Calculated properties

[LDA] MgGeO2 (Pnma), (001) surface, 10.1 Å film (remark: doubtful: it includes the strain energy of another functional's geometry): surface energy per unit area = 0.65 J m⁻²